DFT results

r2SCAN meta-GGA predicts that Fe2Si (diiron silicide) (Cmcm, No. 63) has an E_form of -0.17 eV atom⁻¹. Measurements on Fe2Si (phase not stated) find a formation enthalpy of -77.9 kJ/mol.
r2SCAN meta-GGA predicts that Al2Ba5Er2O13Zr (P6_3/mmc, No. 194) has a calculated density of 5.97 g cm⁻³.
HSE06 hybrid DFT predicts that AsB2P (I-42d, No. 122) has a calculated smallest valence-to-conduction band separation at the same k-point of 2.05 eV and a calculated fundamental gap including spin–orbit effects of 1.83 eV.
r²SCAN+rVV10 predicts that AuSO4 (P-1) has an electric field gradient Vzz at S of -4.93 ×10²¹ V/m², an EFG asymmetry parameter η at the S site of 0.43, an absolute value of the nuclear quadrupole coupling constant of sulfur of 8.28 MHz and a highest S NQR frequency of 4.27 MHz.
r2SCAN meta-GGA gives Nb4Ta5W (P4/mmm, No. 123) a resistivity × MFP, worst axis of 8.19 ×10⁻¹⁶ Ω m².
r2SCAN meta-GGA predicts that Sc3Ir2Si4 (C2/m) has an optical reflectivity R at 450 nm of 46 %, an optical reflectivity R at 550 nm of 48 %, an optical reflectivity R at 633 nm of 48 % and an optical reflectivity R at 650 nm of 49 %.
r2SCAN meta-GGA predicts that ScZr2Ni9 (R-3m) has a distance between nearest nickel atoms of 2.37 angstrom, a closest Zr–Ni contact distance of 2.71 angstrom and a closest Sc–Ni contact distance of 2.77 angstrom.
r²SCAN shifted to the HSE06 gap gives As2BaO6 (C2/c, No. 15) a zero-frequency electronic refractive index of 1.78, an electronic contribution to the dielectric constant of 3.16, an index of refraction n for 589 nm light of 1.80, a long-wavelength birefringence of 0.063, an optical birefringence at 589 nm of 0.065 and an Abbe no. of 52.
r2SCAN meta-GGA gives Sc6Ir7Ga16 (Fm-3m) a modulus of elasticity in shear of 47.2 GPa, a modulus of elasticity in tension of 128 GPa, a ν of 0.35, a calculated density of 9.63 g cm⁻³, a B of 145 GPa and a universal anisotropy index A^U of 1.7.
r2SCAN meta-GGA gives Ba2BiRuO6 (Fm-3m) a net spin moment of 0.00 Bohr magnetons per atom.
r2SCAN meta-GGA gives CsPO2N2H4 (P43212) an average Cs Bader charge of 0.90 e, an average P Bader charge of 3.74 e, an average O Bader charge of -1.58 e, an average N Bader charge of -1.60 e and an average H Bader charge of 0.43 e.
r²SCAN+U predicts that BiCs2O6Pu (Fm-3m, No. 225) has a closest Pu–O contact distance of 2.03 angstrom, a closest Bi–O contact distance of 2.38 angstrom and a closest Cs–O contact distance of 3.12 angstrom.
r2SCAN meta-GGA gives CaPtIn5 (P4/mmm) a real part ε1 of the complex permittivity for 633 nm light of -15 and an imaginary permittivity ε″ at 633 nm of 26.
r2SCAN meta-GGA predicts that BaSrBr2F2 (P4mm) has an electric field gradient Vzz at Ba of 1.38 ×10²¹ V/m², an EFG asymmetry parameter η at the Ba site of 0.00, an absolute value of the nuclear quadrupole coupling constant of barium of 7.87 MHz, a highest Ba NQR frequency of 3.93 MHz, an electric field gradient Vzz at Sr of 3.51 ×10²¹ V/m² and an EFG asymmetry parameter η at the Sr site of 0.00.
r2SCAN meta-GGA predicts that AlBaPt2 (Pmmn, No. 59) has a density of states at the Fermi level of 0.36 per eV per atom.
r2SCAN meta-GGA predicts that InNi2Te (Pbcm, No. 57) has an unscreened Drude plasma energy of 4.02 eV, a minimum unscreened plasma energy over polarizations of 3.69 eV, an energy of the lowest plasmon mode of 15.19 eV, a −Re(ε)/Im(ε) at a wavelength of 633 nm of 0.20, a solar-weighted absorptance of an optically thick sample of 39 % and a daylight transmittance of a 10 nm film of 28 %.